Q: What does LDA give for Pb<sub>2</sub>SeS (space group P4/mmm)?
A: The alloy formation enthalpy from the Fm-3m parent compounds PbSe and PbS is 12.34 meV atom⁻¹.